Simulation summary

| compound | space group | method | result |
|---|---|---|---|
| orthorhombic FeSn4Y2 | Amm2 | r2SCAN | EFG tensor eigenvalue V_zz for Fe -0.59 ×10²¹ V/m²; η_Q(Fe) 0.64 |
| rhombohedral Cs2F12Sc3Tl | R-3m | r2SCAN | EFG tensor eigenvalue V_zz for Sc -5.16 ×10²¹ V/m²; η_Q(Sc) 0.14; magnitude of C_Q(Sc) 27.5 MHz; Sc NQR frequency ν_NQR (highest line) 5.87 MHz |
| triclinic C11H10ClCuN3O2 | P-1 | r2SCAN+rVV10 | EFG tensor eigenvalue V_zz for Cu -15.0 ×10²¹ V/m²; η_Q(Cu) 0.15; magnitude of C_Q(Cu) 79.9 MHz; Cu NQR frequency ν_NQR (highest line) 40.1 MHz; EFG tensor eigenvalue V_zz for Cl 3.91 ×10²¹ V/m²; η_Q(Cl) 0.50 |
| LiYSiO4 | Pnma | r2SCAN | EFG tensor eigenvalue V_zz for Si -2.66 ×10²¹ V/m²; η_Q(Si) 0.78 |